Computed values

## (101) face of α-cristobalite (SiO2) bearing 4.9 single silanols (≡Si–OH) per square nanometre, reaction Zr-O-H* + ZrCl4 → Zr-O-ZrCl3* + HCl (next cycle's ligand exchange; following O-H* + ZrCl4 → O-ZrCl3* + HCl and then O-ZrCl3* + H2O → O-ZrCl2(OH)* + HCl and then O-ZrCl2(OH)* + H2O → O-ZrCl(OH)2* + HCl and then O-ZrCl(OH)2* + H2O → O-Zr(OH)3* + HCl; the grafted Zr is bonded to one O and one OH of the surface), 1.63 nm² supercell
transition-state theory on rev-vdW-DF2//r²SCAN+rVV10 results
remark: r2SCAN+rVV10 missed its lab check on barriers; a lower path may exist; the products lie above the transition state
log10 of the rate constant (s⁻¹) for reaction from the adsorbed state at 100 °C: 0.4
log10 of the rate constant (s⁻¹) for reaction from the adsorbed state at 200 °C: 3.0
log10 of the rate constant (s⁻¹) for reaction from the adsorbed state at 300 °C: 4.7
log10 of the rate constant (s⁻¹) for reaction from the adsorbed state at 400 °C: 5.9